## orthorhombic Cd2HgS3 [Imm2, orthorhombic]
LDA results
calculated smallest direct gap: 0.323 eV